Simulation summary

Compound & Theory & Result \\
\hline
tetragonal Si3Ge(110) [diamond structure (100)] with a trigonal CaZn2P2(10-11) overlayer & r2SCAN+rVV10 with HSE06 band edges & valence band lineup (CaZn2P2 measured from Si3Ge) -0.207 eV; conduction band lineup (CaZn2P2 measured from Si3Ge) 0.465 eV \\
P42/mnm MgF2(100) on Fm-3m CdO(100) & r2SCAN+rVV10 with HSE06 band edges & valence band lineup (MgF2 measured from CdO) -4.38 eV; conduction band lineup (MgF2 measured from CdO) 4.37 eV \\